Simulation summary

MACE-MPA-0 (machine-learned potential) gives HgAg2GeTe3S (space group Cm) a Voigt–Reuss–Hill shear modulus of 9.85 GPa, a Young's modulus E in the Hill approximation of 26.84 GPa, a highest Γ-point phonon frequency of the simulation cell of 300.5 1/cm, a ΔH_mix relative to Ag2HgGeS4 (I-42m) and Ag2HgGeTe4 (I-42m) of 4.948 meV per atom, a polycrystalline Poisson's ratio ν (Hill average) of 0.363 and a longitudinal sound velocity vl (polycrystalline) of 2.752 km s⁻¹.
PBEsol gives SnMgLi2Se2Te2 (space group C2) a Voigt–Reuss–Hill shear modulus of 10.93 GPa, a Young's modulus E in the Hill approximation of 29.29 GPa, a polycrystalline Poisson's ratio ν (Hill average) of 0.340, a longitudinal sound velocity vl (polycrystalline) of 3.276 km s⁻¹ and a transverse wave speed cT in a polycrystalline solid of 1.615 km s⁻¹.
r2SCAN predicts that GaRbCs2F6 (space group C2/m) has a Voigt–Reuss–Hill shear modulus of 17.02 GPa, a Young's modulus E in the Hill approximation of 44.60 GPa, a highest Γ-point phonon frequency of the simulation cell of 531.9 1/cm, a ΔH_mix relative to Rb3GaF6 (P-1) and Cs3GaF6 (P-1) of -28.50 meV per atom, a polycrystalline Poisson's ratio ν (Hill average) of 0.310 and a longitudinal sound velocity vl (polycrystalline) of 3.656 km s⁻¹.
MACE-MPA-0 (machine-learned potential) gives PtSrO3 (space group Imma) (remark: doubtful: the cell is unstable against strain in DFT) a Voigt–Reuss–Hill shear modulus of 25.74 GPa, a Young's modulus E in the Hill approximation of 72.69 GPa, a polycrystalline Poisson's ratio ν (Hill average) of 0.412, a longitudinal sound velocity vl (polycrystalline) of 4.531 km s⁻¹, a transverse wave speed cT in a polycrystalline solid of 1.755 km s⁻¹ and an elastic Debye temperature θD of 251.1 K.
PBEsol predicts that ZnSnS2 (space group P-3m1) has a Voigt–Reuss–Hill shear modulus of 29.25 GPa, a Young's modulus E in the Hill approximation of 77.35 GPa, a C11 of 104.5 GPa, a C12 of 41.27 GPa, a C13 of 53.56 GPa and a C33 of 167.4 GPa.
PBEsol gives Ga3AgAs2Se2 (space group P-4m2) a Voigt–Reuss–Hill shear modulus of 26.98 GPa, a Young's modulus E in the Hill approximation of 70.92 GPa, a C11 of 107.4 GPa, a C12 of 30.53 GPa, a C13 of 50.81 GPa and a C33 of 93.52 GPa.
PET-OMat-S (machine-learned potential) predicts that Rh5Cr (space group Cmmm) has a Voigt–Reuss–Hill shear modulus of 139.9 GPa, a Young's modulus E in the Hill approximation of 345.0 GPa, a polycrystalline Poisson's ratio ν (Hill average) of 0.233, a longitudinal sound velocity vl (polycrystalline) of 5.924 km s⁻¹, a transverse wave speed cT in a polycrystalline solid of 3.496 km s⁻¹ and an elastic Debye temperature θD of 482.0 K.
EAM (force field) gives Pt7PdZr (space group Fmm2) a Voigt–Reuss–Hill shear modulus of 32.00 GPa, a Young's modulus E in the Hill approximation of 91.32 GPa, a highest Γ-point phonon frequency of the simulation cell of 201.1 1/cm, a ΔH_mix relative to ZrPt8 (I4/mmm) and ZrPd8 (I4/mmm) of -3.213 meV per atom, a polycrystalline Poisson's ratio ν (Hill average) of 0.427 and a longitudinal sound velocity vl (polycrystalline) of 3.718 km s⁻¹.